Calculations on Ag4Hg2SiGeSe4Te4 (space group C2, monoclinic) with PBEsol yield an average volume per atom of 28.2 Å³ per atom.

With HSE03, we obtain for the Zn2Ga2Al3(100) surface (space group C2/m, monoclinic) (11.4-Å-thick slab) a calculated band gap of 0.00 eV.

Calculations on IrNiSe4 (space group C2/m) with r2SCAN+D3(BJ) yield a density of states N(E) averaged over approximately EF ± 0.2 eV of 0.361 states/eV per atom.

Calculations on Sb substituting for S in MgZnS2 (space group P-4m2) (1 in 16) with r2SCANh (remark: doubtful) yield a calculated max. energy gap near EF of 1.350 eV.

With HSE06, we obtain for Au5Ag (space group P4/mmm, tetragonal) a density of states N(E) averaged over approximately EF ± 0.4 eV of 0.242 states/eV per atom.

With r2SCAN+SOC, we obtain for ruthenium-site palladium in Ru2Al3 (space group I4/mmm, tetragonal) (1 in every 18 substituted) (remark: doubtful: it includes the strain energy of another functional's geometry) a substitution energy of -0.34 eV.

Calculations on a neutral vacancy on the sulfur sublattice (site 1 of 4) in Zn7S4Se3 (space group Cm, monoclinic) (supercell size: 28 atoms) with DD-RSH-CAM yield a calculated max. energy gap near EF of 3.015 eV and a calculated highest occupied to lowest unoccupied eigenvalue gap of 3.015 eV.

With HSE12s, we obtain for MoCu (space group P4/mmm, tetragonal) a density of states N(E) averaged over approximately EF ± 0.4 eV of 0.538 states/eV per atom.